cubic Y2O3, point defect Ge_Y, charge 0, spin 1/2, on the Y site with 6 O at a mean 2.28 Å, about C3 symmetry, nucleus: Y with 6 O at 2.18 to 2.36 Å, 4.22 Å from the atom with the most spin, mean of 3 alike | PBEsol on HSE06 geometries (remark: this charge is never the stable one; the isotropic part lacks core polarization) | A_iso(⁸⁹Y): -0.62 MHz | anisotropic ⁸⁹Y hyperfine parameter b (A∥ = a + 2b): -0.09 MHz